Calculated properties

Co$_4$Si in P-1 by r2SCAN meta-GGA => Bader partial charge averaged over Co sites -0.03 e, Bader partial charge averaged over Si sites 0.10 e
Sn$_2$Cu$_5$S$_7$ in Cc by r2SCAN meta-GGA => Bader partial charge averaged over Cu sites 0.57 e, Bader partial charge averaged over Sn sites 1.50 e, Bader partial charge averaged over S sites -0.84 e